DFT results

DFT (PBEsol) gives Ga6NP4As in R3 an electron effective mass of 0.07 electron masses. DFT-LDA gives Li2TeF6 in P-31m an electron effective mass of 1.36 electron masses.